Calculations on a Ca–Cu defect pair (Ca_Hf–Cu_i) in monoclinic HfO2 (charge -1, atom: Ca with 7 O at 2.27 to 2.37 Å and 1 Cu at 2.68 Å, part of the defect) with r²SCAN ΔSCF (remark: such values missed their lab check, which had only other elements) yield a core-level Ca 2p binding-energy shift (relative to Ca on Hf's site at charge -2) of 0.22 eV, an initial-state part of the Ca 2p shift (relative to Ca on Hf's site at charge -2) of 0.35 eV and a final-state (screening) part of the Ca 2p shift (relative to Ca on Hf's site at charge -2) of -0.13 eV. Calculations on a Ca–vacancy defect pair (Ca_Al–Vac_N) in w-AlN (charge 0, atom: Ca with 4 N at 2.20 to 2.89 Å, part of the defect) with r²SCAN ΔSCF (remark: such values missed their lab check, which had only other elements) yield a core-level Ca 2p binding-energy shift (relative to Ca on Al's site at charge -1) of 1.01 eV, an initial-state part of the Ca 2p shift (relative to Ca on Al's site at charge -1) of 1.25 eV and a final-state (screening) part of the Ca 2p shift (relative to Ca on Al's site at charge -1) of -0.24 eV.